1. NH2O⁻ attack on Si(SiH3)3-H (a cluster representing silicon) with Si–H cleavage in water, 3 added explicit waters, c(etchant) = 1 mol/L, along the associative path: ωB97M-V/SMD//B3LYP-D4 (remark: this method missed its lab check) maximum Gibbs energy rise from the reactants or any minimum to a later transition state at 25 °C 76.2 kJ mol⁻¹, log10(k_Eyring/s⁻¹) per bond at 25 °C with 1 mol/L etchant -0.6, log k_2 (Eyring, per bond, k_2 in M⁻¹ s⁻¹, 25 °C, infinite dilution) -0.6
2. the aqueous cleavage of the Si-O bond of Si(OH)3-OHf(OH)3 (a cluster model of a silicate of Hf) by HF2⁻, 3 further explicit waters, etchant at 1 mol/L, associative path: PBE0-D3(BJ)/SMD//B3LYP-D4 (remark: this method missed its lab check; the metal has fewer neighbors than in many solids, so may react far more easily than its film; the metal may hold too few waters; forms with a further bridge, which can be much lower, were left out) maximum Gibbs energy rise from the reactants or any minimum to a later transition state at 25 °C 62.1 kJ mol⁻¹, log10(k_Eyring/s⁻¹) per bond at 25 °C with 1 mol/L etchant 1.9
3. Si–Si bond oxidation by H2O2 in water (SiH(GeH3)2-SiH3 cluster model of SiGe), oxidation in a single elementary step, 1 molar etchant, 3 more waters included explicitly: PBE0-D3(BJ)/SMD//B3LYP-D4 (remark: this method missed its lab check) maximum Gibbs energy rise from the reactants or any minimum to a later transition state at 25 °C 119.8 kJ mol⁻¹, log10(k_Eyring/s⁻¹) per bond at 25 °C with 1 mol/L etchant -8.2
4. the aqueous cleavage of the Ge-O bond of GeCl3-OGeH3 (a cluster model of GeO2) by HF, 3 further explicit waters, etchant at 1 mol/L, associative path: PBE0-D3(BJ)/SMD//B3LYP-D4 (remark: this method missed its lab check) maximum Gibbs energy rise from the reactants or any minimum to a later transition state at 25 °C 47.5 kJ mol⁻¹, log10(k_Eyring/s⁻¹) per bond at 25 °C with 1 mol/L etchant 4.5